First-principles data

* Cs₃TlV₂O₆F₂ (C2): r2SCAN ρ 4.65 g cm⁻³, energy above the lowest-energy combination of other phases 7 meV per atom, atomisation energy per atom 4.79 eV atom⁻¹
* Fe₃Pd₂CuSb₃ (Cm): r2SCAN ρ 7.99 g cm⁻³, energy above the lowest-energy combination of other phases 236 meV per atom, atomisation energy per atom 3.72 eV atom⁻¹, Fermi-level density of states 0.36 per eV per atom
* ThPd₂ (Cmcm): r2SCAN ρ 11.88 g cm⁻³, atomisation energy per atom 5.60 eV atom⁻¹, Fermi-level density of states 0.589 per eV per atom
* ErMgGa (P6̄2m): r2SCAN ρ 6.65 g cm⁻³, energy above the lowest-energy combination of other phases -46 meV per atom, Fermi-level density of states 0.11 per eV per atom